Simulation summary

HSE06 gives Ba3SiO5 (tribarium silicate) (I4/mcm, no. 140) a calculated widest gap near the Fermi level of 5.043 eV and a calculated gap between filled and empty levels of 5.043 eV.
HSE06 gives a neutral Va_Ra center in RaSr3S4 (Cmmm, no. 65) (32-atom cell) a calculated widest gap near the Fermi level of 3.109 eV, a calculated gap between filled and empty levels of 0.000 eV, a net spin moment of the cell of 2 μB and a largest spin moment on one atom of 0.316 μB.
HSE06 gives Ge4STe3 (Cm) a calculated widest gap near the Fermi level of 0.542 eV and a calculated gap between filled and empty levels of 0.542 eV.
HSE06 gives MgHOF (Pnma, no. 62) a calculated widest gap near the Fermi level of 6.930 eV and a calculated gap between filled and empty levels of 6.930 eV.